CePtBr6 (#12) was studied in r²SCAN+rVV10, where its mean Bader charge (Ce) equals 2.01 e, its mean Bader charge (Pt) equals 0.34 e and its mean Bader charge (Br) equals -0.39 e. Within r²SCAN, CaCu3Zn2 (#191) is found to have an interband ε2 (0.5 eV) of 32, an interband ε2 (0.75 eV) of 61, an interband ε2 (1 eV) of 33, an interband ε2 (1.25 eV) of 18, an interband ε2 (1.5 eV) of 11 and an interband ε2 (2 eV) of 5.3.